Calculated properties

formula  symmetry  system  method  density of states within about 0.4 eV of the Fermi level [states/eV per atom]
CuCo₄Ti₃  R-3m  neutral Cu_{Ti} (8-fold site), 32-atom cell  HSE06  0.283
hP16-tungsten triboride  -  neutral Nᵢ, 48-atom cell  AM05  0.159
Y2RhSi2  C2/m  -  HSE06  0.476
Sc₂CS  P6₃/mmc  Sb_{S}, 1 in 8  r2SCAN  0.108
silver antimony telluride (AgSbTe₂)  P-3m1  neutral Ag_{Sb} (site 1 of 2), 36-atom cell  TM  0.449
BaPd6Sb4  P-6m2  neutral Sb-on-Pd antisite (6-fold site), 33-atom cell  r2SCAN  0.393
CsCl-type InY  -  neutral Cᵢ, 32-atom cell  r2SCAN+SOC  0.504
AlTi₂C MAX phase  P6₃/mmc  Sn_{Al}, 25% Sn  MS2  0.385
Rh₂RuYC  P4/mmm  neutral Ru_{Rh}, 30-atom cell  r2SCAN  0.507
AlCo₂Si₂  P-3m1  Sc_{Al}, 1 in 9  PBEsol  0.350
Pd₂W  Immm  neutral V_{Pd}, 27-atom cell  r2SCAN+rVV10  0.553
Cu₆MgO₈  Fm-3m  neutral Oᵢ, 30-atom cell  r2SCAN+D3(BJ)  0.479
Si2C  I-4m2  neutral Si vacancy (next to 4 C), 54-atom cell  LDA  0.177
L12 AlPt₃  -  Pd_{Pt}, 1 in 24  MVS  0.608
Zr3In2Al  P4/mmm  neutral Al-on-Zr antisite (next to 8 In and 4 Zr), 24-atom cell  PBEsol  0.619
Rh₂TiSi  I4/mmm  -  HLE17  0.577